We ran r2SCAN+SOC on BePtF6 (R-3) and found that its spin splitting ΔE_VB is 0.00 meV, its valence-band spin-splitting coefficient α is 0.00 eV Å, its spin splitting of the conduction band is 0.00 meV and its conduction-band spin-splitting constant α is 0.00 eV Å.
When Ba6BiSb2As (P21/c, monoclinic) is calculated with r2SCAN+SOC, the spin splitting ΔE_VB is 0.00 meV, the valence-band spin-splitting coefficient α is 0.00 eV Å, the spin splitting of the conduction band is 0.00 meV and the conduction-band spin-splitting constant α is 0.00 eV Å.